Computed values

Within PBEsol, NbCo3NiAg [R3m] is found to have a volumetric mass density of 9.920 g/cm3, an average nearest-neighbor distance of 2.470 angstrom, an a-axis lattice constant of 4.667 angstrom, a unit cell dimension c of 11.61 angstrom, an average bond length from Co to its 6 closest atoms of 2.342 angstrom and an average bond length from Ni to its 6 closest atoms of 2.358 angstrom.

Within r2SCAN+SOC, a neutral F-site vacancy (6-fold site) in Cs₂F₅Hg [P4/mmm, No. 123] (32-atom host supercell, chemical potentials taken from the elemental phases) is found to have a formation enthalpy of 1.43 eV.

Within optB88-vdW, a neutral Al interstitial in AlCu₃Y₂Zn₄ [P4̄m2, No. 115] (40-atom host supercell, chemical potentials taken from the elemental phases) (remark: doubtful: it includes the strain energy of another functional's geometry) is found to have a formation enthalpy of 0.93 eV.

Within r2SCAN, a Cd-for-Cu substitution in Au₄CuSn₃ [P6̄m2, No. 187] (substitution level 1/4) is found to have a substitution energy E_sub of -1.01 eV.

A (100)-oriented film of NiRh₄Zn (thickness ≈ 13 Å, indices referred to the ordered cell, Pt substituted for the outermost Ni) was studied in r2SCAN, where its DOS near E_F (about ±0.2 eV) equals 1.419 states/eV per atom.

The (100) face of Ge₂Nb₂Ti [P4/mbm, No. 127] (d_slab = 10.1 Å) was studied in PET-MAD-S 1.6 (machine-learned potential), where its surface energy equals 2.43 J m-2.

The (100) face of Ir₂Si₂Sr [P4/nmm, No. 129] (d_slab = 6.2 Å) was studied in HSE06, where its calculated energy gap equals 0.00 eV.

Within HSE06, PdWP2 [P63/mmc] is found to have a calculated energy gap of 0.00 eV.

As₃Pd₂Sr₃ [Cmcm, No. 63] was studied in HSE06 (remark: doubtful: it includes the strain energy of another functional's geometry), where its enthalpy of formation equals -1.13 eV per atom.

As measured, bulk GeIrLa (tI12 (LaPtSi), I41md) has a band gap of 0 eV (a metal, no gap). Within HISS, the (112̄0) face of GeIrLa [P6₃/mmc, No. 194] (d_slab = 4.3 Å) is found to have a calculated energy gap of 0.00 eV.

Within PBEsol, Ir₆STe₃ [R3, No. 146] is found to have a volume per atom of 18.7 Å3/atom.

Within HSE06, the neutral C interstitial in LaMgSn [P4/nmm, No. 129] (24-atom host supercell, chemical potentials taken from the elemental phases) (remark: doubtful: it includes the strain energy of another functional's geometry) is found to have a formation enthalpy of 1.54 eV.